Computed values

r²SCAN gives cubic Hf2OsSi (Fm-3m, No. 225) a volume of 17.4 Å3/atom.

HSE gives trigonal CdB2O3F2 (P31m, No. 157) a calculated band gap Eg of 4.84 eV.

r²SCAN+rVV10 predicts that CrBr2F (Immm) has a maximum local moment m_max of 2.42 μB, a μ0M of 0.00 T and a ferromagnetic stabilization energy relative to the lowest competing magnetic order of -23 meV per magnetic atom.

r²SCAN+U+rVV10 predicts that WBr2F (Cmcm) has a volume of 25.6 Å3/atom.